Simulation summary

| compound | space group | case | method | remark | surface energy [J/m2] |
|---|---|---|---|---|---|
| monoclinic NiCu₅ (010) surface | C2/m | 7.5 Å slab | GGA-PBE | doubtful: it includes the strain energy of another functional's geometry | 1.6 |
| Zr2GaBi | Amm2 | (010) surface, 5.9 Å film | GGA-PBE | doubtful: it includes the strain energy of another functional's geometry | 1.4 |